First-principles data

DFT-r2SCAN run on cubic BP (No. 216), sheared along [1-10] on (111), cell otherwise free to relax finished: d_min(B–P) at peak stress (neighbor pairs of the unstrained lattice) = 1.9 Å, d_max(B–P) at peak stress over pairs that are neighbors at zero strain = 2.09 Å